Mn2SbBi in P-6m2, (11-20) surface, 8.4 Å film; PBE; surface energy: 0.8 J/m²